Computed values

formula & symmetry & theory & remark & result \\
\hline
Ba$_{2}$Nb$_{5}$O$_{9}$(001) (P4/mmm)/AlNbO$_{4}$(001) (C2/m) interface & - & r2SCAN+rVV10 & this method failed a lab check: work of separation & work of separation 0.935 J/m² \\
I4/mmm WSi2(101) on P63/mmc MoS2(0001) & - & r2SCAN+rVV10 & this method failed a lab check: work of separation & work of separation 0.391 J/m² \\
Pt(111) (Fm-3m)/Y$_{6}$WO$_{12}$(10-11) (R-3) interface & - & r2SCAN+rVV10 & - & shortest distance across 2.02 Å; interface dipole 1.49 eV \\
Sc contact on BeTe(110) & - & r2SCAN with HSE06 band edges & this method failed a lab check: a barrier's change between two contacts on one III–V crystal; this method failed a lab check: a barrier's change between two nitrides or other such compounds on Si or Ge & electron barrier 1.17 eV; hole barrier 1.24 eV \\
Cu$_{3}$Sn(001) (Pmmn)/VN(100) (Fm-3m) interface & - & r2SCAN+rVV10 & - & work of separation 1.01 J/m²; shortest distance across 2.08 Å; contact potential 0.926 eV \\
PrH$_{2}$(111) (Fm-3m)/GaP(111)B (F-43m) interface & - & r2SCAN+rVV10 & this method failed a lab check: work of separation & work of separation 2.12 J/m² \\
Li$_{2}$S(111) (Fm-3m) grown on Si(111) (Fd-3m), coincidence cell 2 & - & r2SCAN+rVV10 with HSE06 band edges & - & valence offset (film less substrate) -1.64 eV; conduction offset (film less substrate) 1.57 eV \\
Re(10-11) (P6$_{3}$/mmc)/ZnGeP$_{2}$(110) (I-42d) interface & - & r2SCAN+rVV10 & - & shortest distance across 2.27 Å; interface dipole 0.361 eV \\
amorphous Si$_{0.8}$La$_{0.2}$O$_{1.9}$/4H-SiC stack & - & r²SCAN & a learned potential made the glass & insulator density 3.15 g/cm³; insulator's optical permittivity 2.52 \\
MoTe$_{2}$(0001) (P6$_{3}$/mmc) grown on GaSb(110) (F-43m) & - & r2SCAN+rVV10 with HSE06 band edges & - & valence offset (film less substrate) -0.507 eV; conduction offset (film less substrate) 0.0874 eV \\
CaNi$_{4}$P$_{3}$ & No. 123 & r2SCAN+rVV10 & - & work of adhesion to sapphire(0001) by r2SCAN+rVV10 1.70 J/m² \\
FePd(100) (P4/mmm)/CuGaS$_{2}$(110) (I-42d) Schottky contact & - & r2SCAN+rVV10 with HSE06 band edges & this method failed a lab check: a barrier's change between two metals on one substrate & electron barrier 1.03 eV; hole barrier 1.15 eV \\
Ti$_{5}$Al$_{2}$C$_{3}$(0001) (R-3m)/MoS$_{2}$(0001) (P6$_{3}$/mmc) interface & - & r2SCAN+rVV10 & this method failed a lab check: work of separation & work of separation 2.99 J/m² \\
Bi$_{2}$MgO$_{6}$(110) (P4$_{2}$/mnm)/GaAs(110) (F-43m) interface & - & r2SCAN+rVV10 & - & work of separation 1.96 J/m²; shortest distance across 1.78 Å; interface dipole 2.20 eV \\
interface between CoLa and amorphous SiO$_{2}$ & - & r²SCAN & a learned potential made the glass & effective work function 2.90 eV; work function of the parted electrode 2.62 eV; unrelaxed work of separation 2.03 J/m² \\
CaSO$_{4}$(010) (Cmcm)/AlF$_{3}$(01-12) (R-3c) interface & - & r2SCAN+rVV10 & - & work of separation 0.928 J/m²; shortest distance across 1.86 Å; interface dipole -1.98 eV \\
NaYS$_{2}$(0001) (R-3m) grown on AlAs(111)A (F-43m), coincidence cell 3 & - & r2SCAN+rVV10 with HSE06 band edges & - & valence offset (film less substrate) -2.31 eV; conduction offset (film less substrate) -1.11 eV \\
Amm2 KNbO3(010) on Pm-3m BaSnO3(110), fit 2 & - & r2SCAN+rVV10 with HSE06 band edges & - & valence offset (film less substrate) 0.108 eV; conduction offset (film less substrate) 0.814 eV \\
Cd$_{3}$F$_{8}$K$_{2}$ & No. 166 & r²SCAN & - & volume 18.3 Å³/atom \\
CaMoO$_{4}$(001) covered by Ru(0001) & - & r2SCAN+rVV10 with HSE06 band edges & - & electron barrier 0.904 eV \\
Fm-3m Al(111) on Cmc21 Mg2PN3(100), fit 2 & - & r2SCAN+rVV10 with HSE06 band edges & this method failed a lab check: a barrier's change between two metals on one substrate & electron barrier 1.99 eV; hole barrier 3.16 eV \\
BaSrTi$_{2}$O$_{6}$(110) (I4mm) [perovskite (100)]/PbTiO$_{3}$(100) (P4mm) interface & - & r2SCAN+rVV10 & - & work of separation 2.75 J/m²; shortest distance across 1.95 Å; interface dipole -2.80 eV \\
LiCl(100) (Fm-3m) grown on La$_{2}$O$_{2}$S(01-11) (P-3m1) & - & r2SCAN+rVV10 with HSE06 band edges & - & valence offset (film less substrate) -1.61 eV; conduction offset (film less substrate) 2.20 eV \\
ZrS$_{2}$(0001) (P-3m1)/SrTe(100) (Fm-3m) interface & - & r2SCAN+rVV10 & - & work of separation 0.318 J/m²; shortest distance across 3.38 Å; interface dipole 0.622 eV \\
PdHg(101) (P4/mmm)/Mg(10-11) (P6$_{3}$/mmc) interface, coincidence cell 4 & - & r2SCAN+rVV10 & - & work of separation 2.17 J/m²; shortest distance across 2.59 Å; contact potential 0.895 eV \\
Co(0001) (P6$_{3}$/mmc)/AlP(111)B (F-43m) Schottky contact, coincidence cell 2 & - & r2SCAN+rVV10 with HSE06 band edges & this method failed a lab check: a barrier's change between two metals on one substrate & electron barrier 0.899 eV; hole barrier 1.37 eV \\
MgAu(110) (Pm-3m)/ZnTe(110) (F-43m) Schottky contact & - & r2SCAN+rVV10 with HSE06 band edges & this method failed a lab check: a barrier's change between two metals on one substrate & electron barrier 1.10 eV; hole barrier 0.931 eV \\
V$_{2}$GaC(0001) (P6$_{3}$/mmc)/BaPd(010) (Cmcm) interface & - & r2SCAN+rVV10 & - & work of separation 1.78 J/m²; shortest distance across 2.53 Å; contact potential 2.74 eV \\
KSb0.75Ta0.25O3/KSb0.25Ta0.75O3 interface, coherently strained to (001)-oriented KSb0.25Ta0.75O3 & - & a dielectric-dependent hybrid + SOC & - & hole barrier from the first layer into the second -0.106 eV; computed first layer's gap 3.03 eV; computed second layer's gap 4.12 eV \\
YbIn(100) (Pm-3m)/ZrSi$_{2}$(010) (Cmcm) interface & - & r2SCAN+rVV10 & - & work of separation 3.41 J/m²; shortest distance across 3.00 Å; contact potential -2.38 eV \\
BiOI(001) (P4/nmm)/BN(100) (F-43m) interface & - & r2SCAN+rVV10 & - & work of separation 0.293 J/m²; shortest distance across 3.30 Å; interface dipole -0.118 eV \\
CsGeI$_{3}$(11-20) (R3m) grown on K$_{3}$AuO(110) (Pm-3m) & - & r2SCAN+rVV10 with HSE06 band edges & - & valence offset (film less substrate) -0.455 eV; conduction offset (film less substrate) -0.794 eV \\